Within HSE12s, YTiCu2 in P4/mmm is found to have a net spin moment of 0.35 μB per atom.
ordered Hg₀.₂₅Zn₀.₇₅Se₀.₂₅Te₀.₇₅ in R3m (under 3 GPa) was studied in PBEsol+D3(BJ), where its computed bandgap equals 0.00 eV.